Simulation summary

- LaCoC in P21/c, (010) facet, 9.4 Å thin film: r2SCAN meta-GGA average nearest-neighbor distance 2.066 Å, vertical distance between the film's topmost and bottommost nuclei 8.327 Å, minimum interatomic distance 1.789 Å
- h-LiMnBO3, Pb_Li, 1 out of 6: BEEF-vdW (remark: not the ground state) calculated energy gap between occupied and unoccupied states 0.485 eV
- alpha-OsP4, (010) facet, 14.0 Å thin film: r²SCAN+SOC ionisation energy 5.57 eV
- MgLaPdSi2 in I-4m2, Sn_Si, 1 out of 10: optB88-vdW electronic DOS in a window of about ±0.4 eV centered on the Fermi energy 0.257 states/eV per atom
- Ba3YSb2O9 in P-3m1, Y_Ba^{×} (site 1 of 2), 30-atom supercell, elemental reference states: MACE-MPA-0 (machine-learned potential) (remark: doubtful: the cell's symmetry or starting geometry may have kept it from a lower structure) formation enthalpy 1.70 eV
- D022 VAl3 in I4/mmm, Rh_V, 1 out of 9: r²SCAN+SOC electronic DOS in a window of about ±0.4 eV centered on the Fermi energy 0.251 states/eV per atom
- CrSi2-type TaGe2, (11-20) facet, 9.1 Å thin film: vdW-DF3-opt1 E_vac − EF 4.36 eV
- W2RuNi in I4/mmm, (100) facet, 3.8 Å thin film: r²SCAN+rVV10 electronic DOS in a window of about ±0.2 eV centered on the Fermi energy 1.037 states/eV per atom
- Ge4SSe3 in P21, P substituting for S, 1 in 4: r²SCAN+rVV10 substitutional energy 1.61 eV
- K2PbMoWO8 in R3m: HSE06 hybrid DFT (remark: doubtful) electron effective mass 1.62 m_e
- Mg2Ga3AlO8 in C2/m, neutral O vacancy (next to 2 Ga and 2 Mg), 28-atom cell, from the pure elements: SevenNet-0+D3(BJ) (machine-learned potential) formation enthalpy 5.65 eV
- eldfellite (NaFeS2O8), H_i^{×}, 36-atom host supercell: r²SCAN+rVV10 (remark: not the ground state) total magnetic moment per cell 14 μ_B, maximum spin magnetic moment on a single atom 3.937 μ_B
- BaPt2Al2 in P4/nmm, (100) facet, 11.1 Å thin film: DFT (PBEsol) electronic DOS in a window of about ±0.2 eV centered on the Fermi energy 0.532 states/eV per atom
- LiCl2 in P-1, (100) facet, 7.0 Å thin film: HISS ionisation energy 8.80 eV
- β1-Cu3Al in Fm-3m, Ru_Al, 1 out of 8: DFT-LDA substitutional energy 2.04 eV
- Ca8Mg2Rh in C2/m, (001) facet, 20.1 Å thin film: DFT-LDA (remark: doubtful: it includes the strain energy of another functional's geometry) γ_surf 0.65 J m⁻²
- VW2 in I4/mmm, (001) facet, 13.9 Å thin film: r2SCAN meta-GGA E_vac − EF 4.25 eV
- ZrTiTe3 in P21/m, (010) surface, 3.8 Å film: HSE06 hybrid DFT electron affinity χ 4.54 eV
- PdAu2Ag5 in Pbam, Au_Pd^{×}, 32-atom host supercell: r²SCAN+SOC electronic DOS in a window of about ±0.4 eV centered on the Fermi energy 0.283 states/eV per atom
- MoFeRhNi in I-4m2: DFT (PBEsol) elastic tensor component C12 216.9 GPa, elastic tensor component C13 201.2 GPa, elastic tensor component C33 415.6 GPa, elastic tensor component C44 148.6 GPa, maximum spin magnetic moment on a single atom 2.196 μ_B, νH 0.300
- LiLa2FeO6 in R-3, Sc_La, 1 out of 8: r²SCAN+rVV10 (remark: not the ground state) substitutional energy 1.65 eV
- KAuC2 in P4/mmm: DFT-LDA volume 21.3 Å3/atom
- Zr2Ti3RuN6 in C2/m: r2SCAN meta-GGA volume 10.5 Å3/atom
- NbCrTe5 in P21/m: DFT (PBEsol) lowest optical-branch frequency at the BZ center (negative for an imaginary mode) 33.50 cm⁻¹
- Y2Te3 in Fddd, (001) facet, 6.4 Å thin film: r2SCAN meta-GGA ionisation energy 4.99 eV
- Mg2CdO3 in Cc, (010) facet, 15.1 Å thin film: DFT (PBEsol) ionisation energy 5.57 eV
- BaGdO2 in C2/m: DFT (PBEsol) magnetization M 1.72 μB/atom
- Fe5Pt2Pd2Ni in P4mm: DFT (PBEsol) compression modulus 214 GPa
- Ti3TaIn2 in P-3m1: DFT (PBEsol) volume 17.8 Å3/atom
- BaNb7O9 in P4/mmm, Ga_Nb (site 3 of 3), 1 out of 14: BEEF-vdW (remark: doubtful: it includes the strain energy of another functional's geometry) substitutional energy 2.08 eV
- CaMg6ZnO8 in P4/mmm, Vac_Mg^{×} (site 3 of 3), 32-atom host supercell: HLE17 maximum spin magnetic moment on a single atom 0.266 μ_B
- Fe3Ga2Si4 in Cmcm: r²SCAN+rVV10 electronic DOS in a window of about ±0.4 eV centered on the Fermi energy 0.309 states/eV per atom